DFT results

Crystal  Case  Theory  Remark  Log10 of the reverse rate constant in s⁻¹ (250 °C)  Log10 of the reaction probability per collision (250 °C)
clean TiN(100)  reaction RuO4 → RuO3* + O* at a full inhibitor layer of trimethoxy(propyl)silane (bound by Si(nPr)(OMe)3 → SiC5H13O2* + CH3O*; 1.7 per nm²), 1.78 nm² slab cell, gas phase at 10 Pa  transition-state theory on optB88-vdW//r2SCAN+rVV10  not checked against measurements; an unconfirmed saddle; other bonds change too; with estimated vibrations  10.2  0.0